Computed values

[r2SCAN with spin–orbit coupling] Ca2ZnSi2O7 [P-421m], electrons: Seebeck coefficient at 600 K (doping 1e+18 per cm³) = -490 μV/K, Seebeck coefficient at 600 K (doping 1e+19 per cm³) = -294 μV/K, Seebeck coefficient at 600 K (doping 1e+20 per cm³) = -121 μV/K
[HSE06 with spin–orbit coupling] Gd2S3-type Sc2O3, conduction-band electrons: Seebeck coefficient at 600 K (doping 1e+18 per cm³) = -553 μV/K, Seebeck coefficient at 600 K (doping 1e+19 per cm³) = -356 μV/K, Seebeck coefficient at 600 K (doping 1e+20 per cm³) = -171 μV/K, Seebeck coefficient at 600 K (doping 1e+21 per cm³) = -50 μV/K
[HSE06 with spin–orbit coupling] ZnAlAsS [#160], p-type carriers: Seebeck coefficient at 600 K (doping 1e+18 per cm³) = 549 μV/K, Seebeck coefficient at 600 K (doping 1e+19 per cm³) = 355 μV/K, Seebeck coefficient at 600 K (doping 1e+20 per cm³) = 189 μV/K, Seebeck coefficient at 600 K (doping 1e+21 per cm³) = 78 μV/K
[r2SCAN with spin–orbit coupling] cubic BaF2, p-type carriers (remark: The holes are so heavy that they may hop rather than move in bands, which the calculation assumes): Seebeck coefficient at 600 K (doping 1e+18 per cm³) = 928 μV/K, Seebeck coefficient at 600 K (doping 1e+19 per cm³) = 730 μV/K, Seebeck coefficient at 600 K (doping 1e+20 per cm³) = 532 μV/K, Seebeck coefficient at 600 K (doping 1e+21 per cm³) = 333 μV/K